Computed values

Ti₄VC₄ (space group I4/m) by r2SCAN meta-GGA => density 4.88 g/cm³, ΔE vs. competing phases 54 meV/atom, cohesive energy of the solid 6.85 eV atom⁻¹, N(E_F) 0.41 per eV per atom
TiWC₂ (space group R-3m) by r2SCAN meta-GGA => density 10.49 g/cm³, ΔE vs. competing phases 72 meV/atom, cohesive energy of the solid 7.51 eV atom⁻¹, N(E_F) 0.16 per eV per atom
CuAu₃Ga₃AlTe₈ (space group P-4), temperature: 600, bands: hse06, carriers: holes, doping: 19 by strained cells' stresses (r2SCAN+rVV10) => input longitudinal modulus for the AMSET calculation 87 GPa
Li₃Al (space group Pm-3m) by r2SCAN meta-GGA => density 1.15 g/cm³, ΔE vs. competing phases 101 meV/atom, cohesive energy of the solid 2.11 eV atom⁻¹, N(E_F) 0.42 per eV per atom
K₆Ni₃Sb₂P₄ (space group Cmcm) by r2SCAN meta-GGA => calculated smallest direct band-gap energy E_g,dir 0.18 eV
Cs₂CdGeTe₄ (space group Fddd), temperature: 300 by Boltzmann equation in r2SCAN+rVV10 => isotropically averaged lattice contribution to the thermal conductivity at room temperature (vdW-corrected r2SCAN) 0.37 W m-1 K-1, smallest principal value of the lattice thermal conductivity tensor at room temperature from the Boltzmann transport equation with r²SCAN 0.28 W m-1 K-1, ratio of κ_L in the most conductive direction to that in the least conductive at room temperature (Boltzmann transport, r²SCAN) 1.88, mean ratio of phonon line width to phonon frequency at room temperature (DFT-BTE, r2SCAN) 4.55 %, off-diagonal share of the lattice thermal conductivity at room temperature from r2SCAN Boltzmann transport 24.79 %
kesterite Ag₂ZnSiSe₄ by HSE06 hybrid DFT => calculated bandgap 2.0 eV
MgAu4Zn3 (space group Im-3m) by r2SCAN meta-GGA => RMS Fermi velocity v_F,rms 14.49 10⁵ m/s